Calculated properties

Within PBEsol, Mg3Cd2Zn3O8 (Cm) (at 12 GPa) is found to have an electron band mass of 0.22 m_e.